DFT results

Cl(ads) on the Si-terminated (011) face of IrSi, with b < a < c, Cl loading of 1.3 atoms/nm², in its most stable site
functional: rev-vdW-DF2
remark: this method missed its lab check on pure metals
adsorption energy (Cl taken from gaseous HCl minus ½ H2, negative if exothermic): -1.36 eV

one HF molecule on free-standing monolayer h-BN with a four-atom hole (one N and its three neighbours) whose 6 rim atoms each carry one H
functional: rev-vdW-DF2 on r2SCAN+rVV10 geometries
remark: r2SCAN+rVV10 missed its lab check on the few such cases measured
adsorption energy (in its physisorption well, negative if bound): -0.350 eV

clean InAs(001) with the β2(2×4) reconstruction, reaction As4(g) → As4* (adsorption of a growth species), cell cross-section 2.96 nm² parallel to the surface
functional: r2SCAN+rVV10
remark: not checked against measurements
adsorption energy (negative if bound): -0.91 eV

one He atom on free-standing monolayer 1H-MoSe2 with O in place of one Se of the upper face
functional: rev-vdW-DF2 on r2SCAN+rVV10 geometries
remark: r2SCAN+rVV10 missed its lab check on the few such cases measured
adsorption energy (in its physisorption well on the upper side, negative if bound): -0.032 eV